First-principles data

We ran a learned potential, on a structure that the potential relaxed and DFT didn't on TiNb [#129] and found that its MLIP-relaxed volume (no DFT relaxation) is 17.61 A^3/atom, its E_f (MLIP energy and geometry, not DFT-relaxed) is 0.070 eV per atom and its ML-potential decomposition energy (negative if stable, structure relaxed by the potential and not by DFT) is 70 meV/atom.

When Cu5Te2F [#123] is calculated with r²SCAN+rVV10, the magnetic moment per atom is 0.00 μB/atom.